Simulation summary

lone Ir adatom on 3% biaxially compressed Ag(111) by transition-state theory on r2SCAN+rVV10 (remark: not checked against measurements; functionals disagree on its spin; only a scale, as the barrier is under 3 kT) → rate per path of hopping in the easiest direction (25 °C) 2.5e+11 s⁻¹, rate per path of hopping in the easiest direction (100 °C) 3.6e+11 s⁻¹, rate per path of hopping in the easiest direction (250 °C) 5.5e+11 s⁻¹, rate per path of hopping in the easiest direction (400 °C) 6.8e+11 s⁻¹
a single Zr adatom on Pd(100) by transition-state theory on RPBE with PBEsol's prefactor (remark: the same calculation in r2SCAN+rVV10 missed its lab check on barriers; the program warned about an electronic state; the slab's magnetism may be an artefact) → rate per path of hopping in the easiest direction (25 °C) 2.1e-08 s⁻¹, rate per path of hopping in the easiest direction (100 °C) 0.00023 s⁻¹, rate per path of hopping in the easiest direction (250 °C) 9.7 s⁻¹, rate per path of hopping in the easiest direction (400 °C) 3500 s⁻¹
a single Ag adatom on W(110) under 3% of biaxial tension by transition-state theory on RPBE with r2SCAN+rVV10's prefactor (remark: not checked against measurements; only a scale, as the barrier is under 3 kT) → rate per path of hopping in the easiest direction (400 °C) 3e+10 s⁻¹
single yttrium atom on the (110) face of tantalum by transition-state theory on RPBE with r2SCAN+rVV10's prefactor (remark: the same calculation in r2SCAN+rVV10 missed its lab check on barriers) → rate per path of hopping in the easiest direction (25 °C) 1.8e+10 s⁻¹, rate per path of hopping in the easiest direction (100 °C) 4.3e+10 s⁻¹
lone Ti adatom on 1.5% biaxially compressed Cu(111) by transition-state theory on RPBE with r2SCAN+rVV10's prefactor (remark: not checked against measurements; only a scale, as the barrier is under 3 kT) → rate per path of hopping in the easiest direction (25 °C) 1.7e+12 s⁻¹, rate per path of hopping in the easiest direction (100 °C) 1.8e+12 s⁻¹, rate per path of hopping in the easiest direction (250 °C) 1.8e+12 s⁻¹, rate per path of hopping in the easiest direction (400 °C) 1.9e+12 s⁻¹
isolated In adatom on the bare NiAl(110) surface by transition-state theory on rev-vdW-DF2 with r2SCAN+rVV10's prefactor (remark: the same calculation in r2SCAN+rVV10 missed its lab check on barriers; only a scale, as the barrier is under 3 kT) → rate per path of hopping in the easiest direction (25 °C) 8.3e+11 s⁻¹, rate per path of hopping in the easiest direction (100 °C) 9.3e+11 s⁻¹, rate per path of hopping in the easiest direction (250 °C) 1.1e+12 s⁻¹, rate per path of hopping in the easiest direction (400 °C) 1.2e+12 s⁻¹
isolated Os adatom on the clean, Ti-terminated TiN(111) surface by transition-state theory on RPBE with rev-vdW-DF2's prefactor (remark: the same calculation in r2SCAN+rVV10 missed its lab check on barriers; the program warned about an electronic state; the slab's magnetism may be an artefact) → rate per path of hopping in the easiest direction (25 °C) 8.2e+06 s⁻¹, rate per path of hopping in the easiest direction (100 °C) 9.6e+07 s⁻¹, rate per path of hopping in the easiest direction (250 °C) 1.6e+09 s⁻¹, rate per path of hopping in the easiest direction (400 °C) 7.5e+09 s⁻¹
a single Pt adatom on Ir(111) under 3% of biaxial tension by transition-state theory on PBEsol with r2SCAN+rVV10's prefactor (remark: not checked against measurements) → rate per path of hopping in the easiest direction (25 °C) 5.9e+06 s⁻¹, rate per path of hopping in the easiest direction (100 °C) 7.9e+07 s⁻¹, rate per path of hopping in the easiest direction (250 °C) 1.5e+09 s⁻¹, rate per path of hopping in the easiest direction (400 °C) 7.8e+09 s⁻¹
lone Ni adatom on 3% biaxially compressed Ti(0001) by transition-state theory on r2SCAN+rVV10 with PBEsol's prefactor (remark: not checked against measurements; probably depends on the cell's size; the clean slab's structure differs between functionals) → rate per path of hopping in the easiest direction (25 °C) 3.4e+10 s⁻¹, rate per path of hopping in the easiest direction (100 °C) 8.1e+10 s⁻¹
a single Ga adatom on monolayer WSe2 by transition-state theory on rev-vdW-DF2 with r2SCAN+rVV10's prefactor (remark: the same calculation in r2SCAN+rVV10 missed its lab check on barriers) → rate per path of hopping in the easiest direction (25 °C) 1.1e+10 s⁻¹, rate per path of hopping in the easiest direction (100 °C) 2.9e+10 s⁻¹
single palladium atom on the (100) face of gold by transition-state theory on RPBE with r2SCAN+rVV10's prefactor (remark: the same calculation in r2SCAN+rVV10 missed its lab check on barriers) → rate per path of hopping in the easiest direction (25 °C) 0.18 s⁻¹, rate per path of hopping in the easiest direction (100 °C) 83 s⁻¹, rate per path of hopping in the easiest direction (250 °C) 89000 s⁻¹, rate per path of hopping in the easiest direction (400 °C) 4.3e+06 s⁻¹
isolated Ga adatom on Cl-covered Si(111) (Cl bound 1:1 to the top-layer Si atoms) by transition-state theory on r2SCAN+rVV10 (remark: this method missed its lab check on barriers; may depend on the cell and k-mesh) → rate per path of hopping in the easiest direction (25 °C) 6e+09 s⁻¹, rate per path of hopping in the easiest direction (100 °C) 1.9e+10 s⁻¹, rate per path of hopping in the easiest direction (250 °C) 6.9e+10 s⁻¹